According to r2SCAN meta-GGA, Sc4SiS2 (#63) has a shear modulus of 52 GPa and a Young's modulus of 132 GPa. According to r2SCAN+rVV10, InSbS4 (#82) has a volume of 27.2 Å³ per atom.